Computed values

BaAuSF (P4/nmm) was studied in PET-OMAD-S (machine-learned potential), where its lowest optical phonon at the zone centre (negative if imaginary) equals -100.5 cm⁻¹.

Within DFT-LDA, half-Heusler ScNiSb (remark: doubtful: the gap is so narrow that the bands may be inverted) is found to have a hole mass (harmonic mean over directions) of 0.363 m_e.

tetragonal Al3 Ru2 (I4/mmm) was studied in r2SCAN meta-GGA, where its volume equals 13.5 Å³ per atom.

Within PET-OMAD-S (machine-learned potential), LaPb3 (Pm-3m) (at 2 GPa) is found to have a bulk modulus of 54 GPa.